Simulation summary

When monoclinic (P21/c) Hf0.5Zr0.5O2 with La on 6.25% of the cation sites and Ta on 6.25% of the cation sites (clamped to the polar phase's (001) plane at +2% biaxial strain, in its own lowest orientation, one quasi-random Hf14Zr14La2Ta2O64 cell) is calculated with DFT (PBEsol) (remark: not checked against measurements), the shortest axis of the pseudocubic unit cell is 5.161 Å, the intermediate pseudocubic lattice parameter is 5.173 Å and the long-axis lattice parameter of the pseudocubic cell is 5.368 Å.
We ran DFT-LDA on Zn-doped antipolar orthorhombic Pbca Hf<sub>0.5</sub>Zr<sub>0.5</sub>O<sub>2</sub> with 3.12% Zn on the cation sites and 1.56% charge-compensating O vacancies on the O sites (epitaxially strained to the (001) plane of the polar phase at +2% biaxial strain, in its own lowest-energy orientation, single Zr<sub>16</sub>Hf<sub>15</sub>ZnO<sub>63</sub> SQS) (remark: not checked against measurements) and found that its shortest axis of the pseudocubic unit cell is 4.889 Å, its intermediate pseudocubic lattice parameter is 5.095 Å and its long-axis lattice parameter of the pseudocubic cell is 5.294 Å.
When Hf<sub>0.5</sub>Zr<sub>0.5</sub>O<sub>2</sub> in the tetragonal P42/nmc structure with Pr replacing 18.8% of the cations, charge-balanced by vacancies on 4.69% of the O sites (fully relaxed, single Hf<sub>13</sub>Zr<sub>13</sub>Pr<sub>6</sub>O<sub>61</sub> SQS) is calculated with DFT-LDA (remark: not checked against measurements; the tetragonal cell is distorted, and is tetragonal only on average; nearer to cubic than to tetragonal), the shortest axis of the pseudocubic unit cell is 5.120 Å, the intermediate pseudocubic lattice parameter is 5.123 Å and the long-axis lattice parameter of the pseudocubic cell is 5.127 Å.
We ran hybrid DFT (HSE06) on tetragonal ZrO<sub>2</sub>:Y,Mo (P42/nmc, 6.25% Y and 3.12% Mo relative to all cations) (fully relaxed, single Zr<sub>29</sub>Y<sub>2</sub>MoO<sub>64</sub> SQS) (remark: not checked against measurements) and found that its shortest axis of the pseudocubic unit cell is 5.092 Å, its intermediate pseudocubic lattice parameter is 5.107 Å and its long-axis lattice parameter of the pseudocubic cell is 5.199 Å.
We ran DFT-LDA on N-substituted o-ZrO<sub>2</sub> (Pca2₁, polar) with N on 3.12% of anion sites and compensating vacancies on 1.56% of O sites (in-plane lattice fixed to that of the (001)-oriented polar phase under +2% biaxial strain, own lowest-energy orientation, Zr<sub>32</sub>O<sub>61</sub>N<sub>2</sub> supercell) (remark: not checked against measurements) and found that its shortest axis of the pseudocubic unit cell is 4.953 Å, its intermediate pseudocubic lattice parameter is 5.120 Å and its long-axis lattice parameter of the pseudocubic cell is 5.312 Å.
We ran r2SCAN+rVV10 on Hf<sub>0.5</sub>Zr<sub>0.5</sub>O<sub>2</sub> (polar orthorhombic Pca2₁) doped with Ga on 12.5% of the cation sublattice and charge-balanced by vacancies on 3.12% of O sites (epitaxially strained to the (001) plane of the polar phase at -2% biaxial strain, in its own lowest-energy orientation, single Hf<sub>14</sub>Zr<sub>14</sub>Ga<sub>4</sub>O<sub>62</sub> SQS) (remark: not checked against measurements) and found that its shortest axis of the pseudocubic unit cell is 4.915 Å, its intermediate pseudocubic lattice parameter is 5.146 Å and its long-axis lattice parameter of the pseudocubic cell is 5.271 Å.
When antipolar orthorhombic (Pbca) HfO2 with Mg on 6.25% of the cation sites and compensating vacancies on 3.12% of the O sites (clamped to the polar phase's (111) plane at 0% biaxial strain, in its own lowest orientation, one quasi-random Hf30Mg2O62 cell) is calculated with r2SCAN+rVV10 (remark: not checked against measurements), the shortest axis of the pseudocubic unit cell is 5.011 Å, the intermediate pseudocubic lattice parameter is 5.072 Å and the long-axis lattice parameter of the pseudocubic cell is 5.199 Å.
We ran DFT (r2SCAN) on ZrO<sub>2</sub> (polar orthorhombic Pca2₁) doped with Ga on 6.25% of the cation sublattice and charge-balanced by vacancies on 1.56% of O sites (epitaxially strained to the (001) plane of the polar phase at 0% biaxial strain, in its own lowest-energy orientation, single Zr<sub>30</sub>Ga<sub>2</sub>O<sub>63</sub> SQS) (remark: not checked against measurements) and found that its shortest axis of the pseudocubic unit cell is 5.062 Å, its intermediate pseudocubic lattice parameter is 5.091 Å and its long-axis lattice parameter of the pseudocubic cell is 5.281 Å.
We ran r2SCAN+rVV10 on Be-doped antipolar orthorhombic Pbca HfO<sub>2</sub> with 3.12% Be on the cation sites and 1.56% charge-compensating O vacancies on the O sites (epitaxially strained to the (111) plane of the polar phase at 0% biaxial strain, in its own lowest-energy orientation, single Hf<sub>31</sub>BeO<sub>63</sub> SQS) (remark: not checked against measurements) and found that its shortest axis of the pseudocubic unit cell is 5.012 Å, its intermediate pseudocubic lattice parameter is 5.034 Å and its long-axis lattice parameter of the pseudocubic cell is 5.225 Å.
We ran hybrid DFT (HSE06) on tetragonal (P42/nmc) ZrO<sub>2</sub> co-doped with Y on 3.12% and Gd on 3.12% of the cation sites, with compensating vacancies on 1.56% of the O sites (fully relaxed, single Zr<sub>30</sub>YGdO<sub>63</sub> SQS) (remark: not checked against measurements) and found that its shortest axis of the pseudocubic unit cell is 5.094 Å, its intermediate pseudocubic lattice parameter is 5.100 Å and its long-axis lattice parameter of the pseudocubic cell is 5.184 Å.
When P21/c Hf<sub>0.5</sub>Zr<sub>0.5</sub>O<sub>2</sub> with 6.25% of the cations replaced by Si and 6.25% by Ce (fully relaxed, single Hf<sub>14</sub>Zr<sub>14</sub>Si<sub>2</sub>Ce<sub>2</sub>O<sub>64</sub> SQS) is calculated with DFT-LDA (remark: not checked against measurements; the monoclinic phase is strongly distorted), the shortest axis of the pseudocubic unit cell is 5.085 Å, the intermediate pseudocubic lattice parameter is 5.100 Å and the long-axis lattice parameter of the pseudocubic cell is 5.312 Å.
We ran DFT-LDA on monoclinic (P21/c) Hf<sub>0.5</sub>Zr<sub>0.5</sub>O<sub>2</sub> with Al on 6.25% and Ti on 3.12% of cation sites and compensating vacancies on 1.56% of O sites (fully relaxed, single Zr<sub>15</sub>Hf<sub>14</sub>Al<sub>2</sub>TiO<sub>63</sub> SQS) (remark: not checked against measurements) and found that its shortest axis of the pseudocubic unit cell is 5.055 Å, its intermediate pseudocubic lattice parameter is 5.114 Å and its long-axis lattice parameter of the pseudocubic cell is 5.231 Å.
We ran hybrid DFT (HSE06) on P21/c ZrO<sub>2</sub> with 6.25% of the cations replaced by Ba and 12.5% by Ta (fully relaxed, single Zr<sub>26</sub>Ta<sub>4</sub>Ba<sub>2</sub>O<sub>64</sub> SQS) (remark: not checked against measurements; the monoclinic phase is strongly distorted) and found that its shortest axis of the pseudocubic unit cell is 5.167 Å, its intermediate pseudocubic lattice parameter is 5.217 Å and its long-axis lattice parameter of the pseudocubic cell is 5.436 Å.
We ran DFT (PBEsol) on Pbcn-phase HfO<sub>2</sub>:Ca, 3.12% cation-site substitution, 1.56% compensating V_O and 3.12% uncompensated V_O on the O sublattice (fully relaxed, single Hf<sub>31</sub>CaO<sub>61</sub> SQS) (remark: not checked against measurements) and found that its shortest axis of the pseudocubic unit cell is 4.923 Å, its intermediate pseudocubic lattice parameter is 5.190 Å and its long-axis lattice parameter of the pseudocubic cell is 5.671 Å.
When ZrO<sub>2</sub> in the tetragonal P42/nmc structure with Gd replacing 12.5% of the cations, charge-balanced by vacancies on 3.12% of the O sites (epitaxially strained to the (001) plane of the polar phase at +2% biaxial strain, in its own lowest-energy orientation, single Zr<sub>28</sub>Gd<sub>4</sub>O<sub>62</sub> SQS) is calculated with r2SCAN+rVV10 (remark: not checked against measurements; the tetragonal cell is distorted, and is tetragonal only on average), the shortest axis of the pseudocubic unit cell is 5.121 Å, the intermediate pseudocubic lattice parameter is 5.212 Å and the long-axis lattice parameter of the pseudocubic cell is 5.399 Å.
When t-HfO<sub>2</sub> (P42/nmc) with 3.12% N on the anion sites and 1.56% compensating O vacancies (per O site) (in-plane lattice fixed to that of the (001)-oriented polar phase under -2% biaxial strain, own lowest-energy orientation, Hf<sub>32</sub>O<sub>61</sub>N<sub>2</sub> supercell) is calculated with DFT (r2SCAN) (remark: not checked against measurements; the tetragonal cell is distorted, and is tetragonal only on average), the shortest axis of the pseudocubic unit cell is 4.931 Å, the intermediate pseudocubic lattice parameter is 5.138 Å and the long-axis lattice parameter of the pseudocubic cell is 5.210 Å.
When the nonpolar Pbcn phase of HfO<sub>2</sub> with 3.12% cation-site Y and 1.56% anion-site H substitution (fully relaxed, single Hf<sub>31</sub>YO<sub>63</sub>H SQS) is calculated with DFT (PBEsol) (remark: not checked against measurements), the shortest axis of the pseudocubic unit cell is 4.923 Å, the intermediate pseudocubic lattice parameter is 5.200 Å and the long-axis lattice parameter of the pseudocubic cell is 5.701 Å.
When HfO<sub>2</sub> (polar orthorhombic Pca2₁) doped with Gd on 6.25% of the cation sublattice and charge-balanced by vacancies on 1.56% of O sites (epitaxially strained to the (001) plane of the polar phase at -2% biaxial strain, in its own lowest-energy orientation, single Hf<sub>30</sub>Gd<sub>2</sub>O<sub>63</sub> SQS) is calculated with r2SCAN+rVV10 (remark: not checked against measurements), the shortest axis of the pseudocubic unit cell is 4.936 Å, the intermediate pseudocubic lattice parameter is 5.146 Å and the long-axis lattice parameter of the pseudocubic cell is 5.272 Å.
We ran DFT-LDA on Eu-doped antipolar orthorhombic Pbca ZrO<sub>2</sub> with 6.25% Eu on the cation sites and 1.56% charge-compensating O vacancies on the O sites (fully relaxed, single Zr<sub>30</sub>Eu<sub>2</sub>O<sub>63</sub> SQS) (remark: not checked against measurements) and found that its shortest axis of the pseudocubic unit cell is 5.008 Å, its intermediate pseudocubic lattice parameter is 5.064 Å and its long-axis lattice parameter of the pseudocubic cell is 5.226 Å.
When monoclinic (P21/c) ZrO2 with Mg on 6.25% of the cation sites and Ta on 12.5% of the cation sites (stress-free, one quasi-random Zr26Ta4Mg2O64 cell) is calculated with hybrid DFT (HSE06) (remark: not checked against measurements), the shortest axis of the pseudocubic unit cell is 5.118 Å, the intermediate pseudocubic lattice parameter is 5.168 Å and the long-axis lattice parameter of the pseudocubic cell is 5.300 Å.
When vacancy-containing ZrO<sub>2</sub>, antipolar o-phase (Pbca), 3.12% of O lattice sites unoccupied without compensation (in-plane lattice fixed to that of the (111)-oriented polar phase under 0% biaxial strain, own lowest-energy orientation, Zr<sub>32</sub>O<sub>62</sub> supercell) is calculated with r2SCAN+rVV10 (remark: not checked against measurements), the shortest axis of the pseudocubic unit cell is 5.044 Å, the intermediate pseudocubic lattice parameter is 5.065 Å and the long-axis lattice parameter of the pseudocubic cell is 5.265 Å.
We ran DFT (PBEsol) on P21/c HfO<sub>2</sub> with 9.38% of the cations replaced by Ga and 9.38% by V (fully relaxed, single Hf<sub>26</sub>Ga<sub>3</sub>V<sub>3</sub>O<sub>64</sub> SQS) (remark: not checked against measurements) and found that its shortest axis of the pseudocubic unit cell is 5.065 Å, its intermediate pseudocubic lattice parameter is 5.080 Å and its long-axis lattice parameter of the pseudocubic cell is 5.312 Å.
We ran r2SCAN+rVV10 on Hf<sub>0.5</sub>Zr<sub>0.5</sub>O<sub>2</sub> (polar orthorhombic Pca2₁) doped with Sr on 6.25% of the cation sublattice and charge-balanced by vacancies on 3.12% of O sites (epitaxially strained to the (111) plane of the polar phase at 0% biaxial strain, in its own lowest-energy orientation, single Hf<sub>15</sub>Zr<sub>15</sub>Sr<sub>2</sub>O<sub>62</sub> SQS) (remark: not checked against measurements) and found that its shortest axis of the pseudocubic unit cell is 5.047 Å, its intermediate pseudocubic lattice parameter is 5.114 Å and its long-axis lattice parameter of the pseudocubic cell is 5.272 Å.
We ran r2SCAN+rVV10 on the nonpolar Pbcn phase of Hf<sub>0.5</sub>Zr<sub>0.5</sub>O<sub>2</sub> with 6.25% cation-site La and 3.12% anion-site H substitution (fully relaxed, single Hf<sub>15</sub>Zr<sub>15</sub>La<sub>2</sub>O<sub>62</sub>H<sub>2</sub> SQS) (remark: not checked against measurements) and found that its shortest axis of the pseudocubic unit cell is 5.031 Å, its intermediate pseudocubic lattice parameter is 5.192 Å and its long-axis lattice parameter of the pseudocubic cell is 5.624 Å.
We ran DFT (PBEsol) on zinc and tungsten co-doped o-Hf<sub>0.5</sub>Zr<sub>0.5</sub>O<sub>2</sub> (Pbcn), dopant contents 6.25% Zn and 6.25% W of cation sites (fully relaxed, single Hf<sub>14</sub>Zr<sub>14</sub>Zn<sub>2</sub>W<sub>2</sub>O<sub>64</sub> SQS) (remark: not checked against measurements) and found that its shortest axis of the pseudocubic unit cell is 4.916 Å, its intermediate pseudocubic lattice parameter is 5.182 Å and its long-axis lattice parameter of the pseudocubic cell is 5.692 Å.
When Mg,W co-doped antipolar orthorhombic Pbca ZrO<sub>2</sub> with 6.25% Mg and 6.25% W on the cation sites (fully relaxed, single Zr<sub>28</sub>Mg<sub>2</sub>W<sub>2</sub>O<sub>64</sub> SQS) is calculated with r2SCAN+rVV10 (remark: not checked against measurements), the shortest axis of the pseudocubic unit cell is 5.010 Å, the intermediate pseudocubic lattice parameter is 5.068 Å and the long-axis lattice parameter of the pseudocubic cell is 5.236 Å.
We ran DFT (PBEsol) on barium and tungsten co-doped o-HfO<sub>2</sub> (Pbcn), dopant contents 3.12% Ba and 3.12% W of cation sites (fully relaxed, single Hf<sub>30</sub>BaWO<sub>64</sub> SQS) (remark: not checked against measurements) and found that its shortest axis of the pseudocubic unit cell is 4.924 Å, its intermediate pseudocubic lattice parameter is 5.210 Å and its long-axis lattice parameter of the pseudocubic cell is 5.715 Å.
We ran DFT (PBEsol) on tetragonal Hf<sub>0.5</sub>Zr<sub>0.5</sub>O<sub>2</sub> (P42/nmc) with cation sites 3.12% occupied by Sr and O sites 1.56% vacant for compensation and 1.56% vacant uncompensated (fully relaxed, single Zr<sub>16</sub>Hf<sub>15</sub>SrO<sub>62</sub> SQS) (remark: not checked against measurements; the tetragonal cell is distorted, and is tetragonal only on average) and found that its shortest axis of the pseudocubic unit cell is 5.087 Å, its intermediate pseudocubic lattice parameter is 5.090 Å and its long-axis lattice parameter of the pseudocubic cell is 5.150 Å.
We ran r2SCAN+rVV10 on polar orthorhombic (Pca21) Hf0.5Zr0.5O2 with Er on 6.25% of the cation sites and compensating vacancies on 1.56% of the O sites (clamped to the polar phase's (001) plane at +2% biaxial strain, in its own lowest orientation, one quasi-random Hf15Zr15Er2O63 cell) (remark: not checked against measurements) and found that its shortest axis of the pseudocubic unit cell is 4.995 Å, its intermediate pseudocubic lattice parameter is 5.156 Å and its long-axis lattice parameter of the pseudocubic cell is 5.366 Å.
We ran DFT (r2SCAN) on Al-doped monoclinic ZrO<sub>2</sub> (P21/c) with Al on 12.5% of cation sites and charge-compensating vacancies on 3.12% of O sites (epitaxially strained to the (001) plane of the polar phase at +2% biaxial strain, in its own lowest-energy orientation, single Zr<sub>28</sub>Al<sub>4</sub>O<sub>62</sub> SQS) (remark: not checked against measurements) and found that its shortest axis of the pseudocubic unit cell is 5.099 Å, its intermediate pseudocubic lattice parameter is 5.138 Å and its long-axis lattice parameter of the pseudocubic cell is 5.372 Å.
When the non-polar Pbcn phase of HfO<sub>2</sub> with 12.5% of the cations replaced by Ce (epitaxially strained to the (111) plane of the polar phase at +2% biaxial strain, in its own lowest-energy orientation, single Hf<sub>28</sub>Ce<sub>4</sub>O<sub>64</sub> SQS) is calculated with DFT (r2SCAN) (remark: not checked against measurements), the shortest axis of the pseudocubic unit cell is 5.069 Å, the intermediate pseudocubic lattice parameter is 5.256 Å and the long-axis lattice parameter of the pseudocubic cell is 5.564 Å.
When monoclinic (P21/c) Hf<sub>0.5</sub>Zr<sub>0.5</sub>O<sub>2</sub> with Sc on 3.12% of cation sites and F on 1.56% of anion sites (fully relaxed, single Zr<sub>16</sub>Hf<sub>15</sub>ScO<sub>63</sub>F SQS) is calculated with hybrid DFT (HSE06) (remark: not checked against measurements), the shortest axis of the pseudocubic unit cell is 5.141 Å, the intermediate pseudocubic lattice parameter is 5.183 Å and the long-axis lattice parameter of the pseudocubic cell is 5.313 Å.